DFT results

## C5H10N2O5 (C2/c), at 0.5 GPa
DD-r²SCANH results
calculated electronic band gap: 8.92 eV

## trigonal Cd5HgS5Te (P3m1, #156), under an applied pressure of 8 GPa
HSE results
calculated electronic band gap: 0.50 eV